Simulation summary

When tetragonal ordered Mg₀.₅Cd₀.₅Sc₄Zr (No. 139) ((110) biaxial strain, ε = +0.8%) is calculated with r²SCAN (remark: without LO-TO splitting), the top zone-centre optical mode is 261 cm⁻¹.

When hexagonal WSi₂ (No. 180) ((101̄0) biaxial strain, ε = -1%) is calculated with HSE, the computed minimum direct band gap is 1.102 eV.

When trigonal Ga1 I1 O6 Pb1 (No. 149) ((0001) biaxial strain, ε = +1%) is calculated with HSE, the computed minimum direct band gap is 3.331 eV.

We ran HSE on monoclinic Bi1 Ga1 O6 Sr2 (No. 12) and found that its computed minimum direct band gap is 1.822 eV.